Task: estimate the RPBE result for the Σ57 (871)[-111] symmetric tilt grain boundary in fcc Al (remark: not checked against measurements; the work of separation may be too high; may not be converged; may depend on the cell's size).
Answer: W_sep (work of separation) 1.51 J/m2

Task: estimate the r2SCAN result for the Σ51 (551)[1-10] symmetric tilt grain boundary in diamond-cubic C (remark: not checked against measurements; may not be converged).
Answer: W_sep (work of separation) 7.13 J/m2

Q: What does PBEsol give for the Σ = 3 [1-10] (11-1)//(-1-15) asymmetrical tilt boundary in NaCl-type ZrN (remark: not checked against measurements; a lower structure may exist)?
A: The W_sep (work of separation) is 2.84 J/m2.

Q: What does r2SCAN give for the Σ5 (210)[001] symmetric tilt grain boundary in bcc Mo (remark: not checked against measurements)?
A: The W_sep (work of separation) is 4.60 J/m2.

Task: estimate the PBEsol result for [1-100] symmetric tilt grain boundary with (33-65) boundary plane in hcp Ru (remark: not checked against measurements; the work of separation may be too high; may not be converged).
Answer: W_sep (work of separation) 5.50 J/m2

Q: What does PBEsol give for the D023 Al3Zr(114) / 7.7 Cl atoms per nm² / D023 Al3Zr(114) junction (from the lower lead upward, close-packed rows aligned, the leads mutually twinned) (remark: the same calculation in r2SCAN missed its lab check; an idealized interface; the parted faces rebuild; a lower structure may exist)?
A: The work of separation W_sep at the weakest plane is 0.49 J/m2.

Q: What does PBEsol give for the (11-28)[1-100] symmetric tilt grain boundary in hcp Zr (remark: not checked against measurements; the work of separation may be too high; may not be converged; may depend on the cell's size; the boundary is a wide layer)?
A: The W_sep (work of separation) is 3.28 J/m2.

Q: What does r2SCAN give for the (101) twin boundary in monoclinic HfO2 (remark: not checked against measurements)?
A: The W_sep (work of separation) is 3.02 J/m2.

Task: estimate the r2SCAN result for the (201)[010] symmetric tilt boundary of C11b-WSi2 (remark: not checked against measurements; a lower structure may exist).
Answer: W_sep (work of separation) 3.55 J/m2

Q: What does HSE06 give for the Σ39 (752)[-111] symmetric tilt grain boundary in diamond-cubic Si (remark: not checked against measurements)?
A: The W_sep (work of separation) is 2.77 J/m2.

Q: What does RPBE give for the Σ3 (22-1)/(001)[1-10] asymmetric tilt grain boundary in fluorite CoSi2 (remark: not checked against measurements; may include another fault beside the boundary; a lower structure may exist; may not be converged)?
A: The W_sep (work of separation) is 2.74 J/m2.

Task: estimate the r2SCAN result for the Σ53 (6-41)[11-2] symmetric tilt grain boundary in CsCl-type IrAl (remark: not checked against measurements).
Answer: W_sep (work of separation) 3.04 J/m2

Task: estimate the RPBE result for the Σ41 (540)[001] symmetric tilt grain boundary in fcc Au (remark: not checked against measurements; may depend on the cell's size).
Answer: W_sep (work of separation) 1.12 J/m2

Task: estimate the PBEsol result for the Σ5 (001) twist grain boundary in bcc Ta (remark: not checked against measurements; the cut leaves faces that lie above the crystal's plain ones).
Answer: W_sep (work of separation) 4.89 J/m2

Task: estimate the RPBE result for the Σ15 (5-12)[11-2] symmetric tilt grain boundary in fcc Ir (remark: not checked against measurements).
Answer: W_sep (work of separation) 3.75 J/m2

Q: What does RPBE give for the (334)[1-10] symmetric tilt boundary of C11b-MoSi2 (remark: not checked against measurements)?
A: The W_sep (work of separation) is 2.51 J/m2.